clean Si(001)-2×1, with its top layer of Ge, reaction Ga (adatom) + Ge (top layer) → Ga (top layer) + Ge (adatom) (an adatom's exchange into the top layer), 2.36 nm² cell by RPBE//r2SCAN+rVV10 (remark: not checked against measurements) → barrier height 0.77 eV, reverse reaction barrier 0.43 eV
monoclinic HfO2, B(Hf), charge 0, spin 1/2, about C1 symmetry, nucleus: O with 3 Hf at 2.08 to 2.19 Å and 1 O at 2.19 Å, 2.19 Å from the atom with the most spin by HSE06 → atomic p spin population ρp (PAW sphere) 0.266 electrons
InGaZnO4 (space group P2/m), V(Ga), cation-ordered structure, total magnetic moment 1 μB for q = 0 and 0 μB for q = -1 by HISS (remark: one charge is never the lowest (negative U); the same atoms are lower as another defect; such values missed their lab check) → 0 K emission peak width (FWHM) for capture of a VBM hole by the -1 charge state 0.54 eV
gas-phase dissociative ionization e⁻ + PH2(NMe2) → PH(NMe2)⁺ + H + 2 e⁻ by ωB97M-V//ωB97X-D3(BJ) (remark: not checked against measurements) → thermodynamic energy threshold E_thr at 0 K 9.78 eV
gaseous HfCl(OMe)3, name: chlorotrimethoxohafnium by ωB97M-V//ωB97X-D3(BJ) (remark: not checked against measurements; the ion is at best metastable; a dipole-bound anion wouldn't show in this basis) → EA_ad -0.28 eV
CoSi2 (space group Fm-3m), silicon vacancy hopping, matrix self-diffusion by r2SCAN (remark: not checked against measurements; an upper bound; activation energies built on it missed their lab check) → migration energy for three-dimensional diffusion 1.93 eV
free pair of neutral beryllium and zirconium atoms, CM-frame energies, classical scattering off the repulsive wall of the lowest electronic state found by scalar-relativistic PBE0 (remark: not checked against measurements) → cross section for momentum transfer at an energy of 100 eV 2.26 Å², cross section for momentum transfer at an energy of 300 eV 1.20 Å², cross section for momentum transfer at an energy of 1000 eV 0.526 Å², cross section for momentum transfer at an energy of 3000 eV 0.208 Å²
an SnS-type monolayer of GeSe, at +2% biaxial strain, relaxed from a polar start by PBEsol (remark: not checked against measurements) → armchair lattice parameter aac 4.152 Å, a_zigzag 4.022 Å, thickness d (outermost atomic plane to outermost atomic plane) 2.59 Å, polar shift of the metal sublattice along the armchair direction 0.313 Å, in-plane 2D polarization 312 pC/m, Z_eff per metal atom over its polar displacement 5.2 e
gas-phase oxidative addition Pt(CH3)2(cod) + SiH2Cl2 → PtH(SiHCl2)(CH3)2(cod), cod: 1,5-cyclooctadiene by transition-state theory with Eckart tunneling on PW6B95-D3(BJ)//ωB97X-D3(BJ) (remark: the same calculation in ωB97M-V missed its lab check on rates; may be far slower at low pressure) → log10 k_HPL at 100 °C (k in cm³/molecule/s) -23.0, log10 k_HPL at 200 °C (k in cm³/molecule/s) -21.6, log10 k_HPL at 300 °C (k in cm³/molecule/s) -20.6, log10 k_HPL at 400 °C (k in cm³/molecule/s) -19.9
Ruddlesden-Popper Sr2TiO4 supercell (4 f.u.) in which Ba replaces 1 of the Sr atoms, stress-free, space group P4mm, the ideal Ruddlesden-Popper cell's axes a ≤ b, single domain at 0 K and fixed strain by LDA (remark: the same calculation in r2SCAN+rVV10 missed its lab check) → average static dielectric constant 60.6, static relative permittivity along the a axis 81.3, static permittivity εb 81.3, static dielectric tensor component εcc 19.3
the Σ59 (7-13)[11-2] symmetric tilt grain boundary in diamond-cubic Ge by HSE06 (remark: not checked against measurements; the cut leaves faces that lie above the crystal's plain ones) → work of separation into two free surfaces 1.80 J/m2
the reaction Cu(dmap)2* → Cu(dmap)* + dmap* on Al-terminated θ-CuAl2(001) precovered with 3.8 CH3 per nm², 1.83 nm² cell, dmap: 1-dimethylamino-2-propoxide by rev-vdW-DF2 (remark: this method missed its lab check on clean surfaces' barriers; the saddle has no imaginary mode on a rigid slab; the surface itself rearranges; the layer rearranges into a higher form than its reference, and a lower one may exist; the search may have missed a lower arrangement of the layer) → saddle-point energy with respect to the gaseous reactant -4.54 eV
an isolated pair of neutral Ru and Cs atoms, lowest electronic state found, spin-unrestricted by scalar-relativistic r2SCAN → ⟨S²⟩(R = 0.8 Å) 0.75, ⟨S²⟩(R = 0.9 Å) 0.75, ⟨S²⟩(R = 1 Å) 0.75, ⟨S²⟩(R = 1.1 Å) 0.75, ⟨S²⟩(R = 1.2 Å) 0.75, ⟨S²⟩(R = 1.3 Å) 0.75
a-InGaO (In:Ga = 1:5), O atom (neighbours Ga at 1.77 Å (which has 3 O), Ga at 1.78 Å (4 O); 2.85 Å from the defect) at an O vacancy holding two H (charge +1; as H2; the missing O was bonded to 1 In and 2 Ga; nearest metals Ga at 1.9 Å, Ga at 2.2 Å, In at 2.4 Å, Ga at 3.3 Å and Ga at 3.6 Å) by LAK on r2SCAN geometries (remark: a learned potential made the glass; this form is never the stable one in HSE06) → local s spin magnetization inside the PAW sphere 0.004 electrons, p-electron spin moment of the atom within its PAW sphere 0.074 electrons
amorphous In-Ga-Zn oxide (In:Ga:Zn = 2:1:1), O atom (bonded to 3 In and 1 Ga; 3.65 Å from the defect) at an O vacancy (charge +2; the missing O was bonded to 3 In; nearest metals In at 2.2 Å, In at 2.5 Å, Ga at 2.7 Å, Zn at 2.7 Å and Zn at 2.8 Å) by LAK on r2SCAN geometries (remark: such values missed their lab check; a learned potential made the glass; includes a lasting rearrangement of the glass) → C_Q (e²qQ/h) of ¹⁷O 3.36 MHz
In_5 adsorbed on a 2D h-BN monolayer, most stable 3D or vertical isomer by r2SCAN+rVV10 → shortest In-In bond length in the cluster 2.83 Å, distance to the nearest surface N atom 3.34 Å, net atomic charge summed over the cluster, Bader method 0.10 e, Σm_Hirshfeld over the cluster atoms (spin only) 0.9 μ_B, adhesion energy relative to the free cluster frozen in its supported geometry (positive = bound) 0.79 eV